Simulation summary

SevenNet-l3i5 (machine-learned potential) predicts that Sc5Hf3O8 (space group R-3m, #166) has a formation energy of -2.65 eV/atom.
SevenNet-0 (machine-learned potential) gives LaCuSe2 (space group P6_3/mmc, #194) a formation energy of -1.14 eV/atom.
HSE06+D3(BJ) gives AsOF (space group P21) a formation energy of -1.63 eV/atom.
TM gives MoWCu2Rh2 (space group Imm2) (remark: doubtful: it includes the strain energy of another functional's geometry) a formation energy of 0.20 eV/atom.
SevenNet-l3i5 (machine-learned potential) gives Re3FePdNi3 (space group P4mm, #99) a formation energy of 0.07 eV/atom.
DFT (PBEsol) predicts that SmNi2Sb2 (space group I4/mmm) (remark: not the ground state) has a formation energy of -0.60 eV/atom.
SCAN+rVV10 predicts that W2CrMn (space group Fm-3m, #225) has a formation energy of 0.17 eV/atom.
HSE06 hybrid DFT gives MoPt12 (space group Im-3, #204) (remark: doubtful: it includes the strain energy of another functional's geometry) a formation energy of -0.06 eV/atom.
HSE06+D3(BJ) gives Si6H16O4P2 (space group P-1, #2) (remark: doubtful: it includes the strain energy of another functional's geometry) a formation energy of -0.49 eV/atom.
DFT (PBEsol) predicts that Y6MoO12 (space group R-3, #148) has a formation energy of -3.36 eV/atom.
HSE06 hybrid DFT predicts that La3MnSb5 (space group P6_3/mcm, #193) (remark: doubtful: it includes the strain energy of another functional's geometry) has a formation energy of -1.00 eV/atom.
DFT (PBEsol) predicts that Ru3Ga (space group Fm-3m, #225) has a formation energy of 0.13 eV/atom.